Computed values

Mg on Hf's site next to N on O's site in HfO2 (Pca21) (charge +2, spin 1/2, on the O site with 3 Hf at a mean 2.10 Å, about C1 symmetry, nucleus: Hf with 6 O at 2.05 to 2.22 Å and 1 N at 2.31 Å, 2.31 Å from the atom with the most spin) was studied in PBEsol on HSE06 geometries (remark: the electron may be partly the host's own; the isotropic part lacks core polarization), where its isotropic ¹⁷⁷Hf hyperfine coupling a equals -5.88 MHz and its axial ¹⁷⁷Hf hyperfine coupling b (A∥ = a + 2b) equals 1.23 MHz.